Calculated properties

Sr2AlBiO6 [Fm-3m, cubic], on the lattice of Sr2AlTaO6
functional: GGA-PBE
mean NN distance: 2.075 Å
average of the 6 shortest interatomic distances from the Bi site: 2.053 Å

Al2RuFeO6 [R3, rhombohedral], +2.25% biaxial strain in the (0001) plane, other dimensions held
functional: GGA-PBEsol
remark: doubtful
mean NN distance: 1.922 Å
distance from oxygen to the closest atom in its first coordination shell: 1.882 Å
longest center-to-vertex distance in the O coordination polyhedron: 2.135 Å

Tl2SnPbI6 [P4/m, tetragonal], on the lattice of Cs2SnPbI6
functional: GGA-PBE
mean NN distance: 3.355 Å
average of the 8 shortest interatomic distances from the Tl site: 4.127 Å

InSbTe3, two-dimensional (2D) nanosheet, +1% biaxial strain in its plane
functional: GGA-PBEsol
mean NN distance: 2.969 Å
out-of-plane distance between the outermost atoms: 6.989 Å
distance from antimony to the closest atom in its first coordination shell: 2.984 Å
longest center-to-vertex distance in the Sb coordination polyhedron: 3.135 Å